Simulation summary

ZnCo2V2 (P4/mbm) was studied in r2SCAN meta-GGA (remark: The state that began with all its spins parallel has lost its moments, and lies 11 meV per spin above this order in r2SCAN, which is far less than parallel spins do in the model. So its spins don't follow the model, and none of these values can be relied on), where its mean spins by Hirshfeld partitioning (Co) equals 0.74 μB.
In2PtCo2Sc5 (P4/mbm) was studied in r2SCAN meta-GGA, where its mean spins by Hirshfeld partitioning (Co) equals 0.69 μB.
CrRh6Al (P4/mmm) was studied in r2SCAN meta-GGA, where its mean spins by Hirshfeld partitioning (Cr) equals 2.42 μB.
AgFe2Hf3 (P4/mmm) was studied in r2SCAN meta-GGA, where its mean spins by Hirshfeld partitioning (Fe) equals 1.30 μB.
Rh3Ni3V2 (Pmmm) was studied in r2SCAN meta-GGA, where its mean spins by Hirshfeld partitioning (V) equals 0.65 μB.
Within r2SCAN meta-GGA, CuCoLa2 (P2_1/m) is found to have a mean spins by Hirshfeld partitioning (Co) of 1.17 μB.
Within r2SCAN meta-GGA, MgCrRu2 (P4/mmm) is found to have a mean spins by Hirshfeld partitioning (Cr) of 1.19 μB.
Within r2SCAN meta-GGA, CoHfSc2 (Cmcm) is found to have a mean spins by Hirshfeld partitioning (Co) of 0.50 μB.